First-principles data

LuOBr, sheet, two layers, parallel, Br over Lu by HSE06+D3 => valence band maximum below the vacuum level 8.0 eV
SnAt2, free-standing 2D crystal, two layers, turned 180°, At over At by rVV10 => valence band maximum below the vacuum level 5.4 eV
Sc2Se3, sheet, two layers, turned 180°, Se over a deeper Se by DFT-LDA => valence band maximum below the vacuum level 6.4 eV
GeP, sheet, two layers, turned 180°, P over Ge by rVV10 (remark: doubtful) => valence band maximum below the vacuum level 5.3 eV